Compound & Space group & System & Theory & Calculated signed energy gap Eg including SOC (negative for overlapping bands) [eV] \\
\hline
YCu3S3 & R-3 & temperature: 300, doping: 20 & r²SCAN's bands with HSE06's correction to the gap (with spin-orbit coupling) & 2.21 \\